Within LAK on r2SCAN geometries, an O atom (bonded to 1 In and 3 Zn; 3.64 Å from the defect) at interstitial H (charge -1; as a hydroxyl; nearest metals Ga at 2.4 Å, Zn at 2.6 Å, In at 2.8 Å, Zn at 3.3 Å and Zn at 3.4 Å) in amorphous InGaZnO4 of low density (4.75 g/cm³) (remark: such values missed their lab check; a learned potential made the glass; metals trap two of the electrons, and in HSE06 such forms are almost never as stable as charge +1; includes a lasting rearrangement of the glass; the sign means little, as η is near 1) is found to have a quadrupole coupling C_Q of ¹⁷O of -2.51 MHz.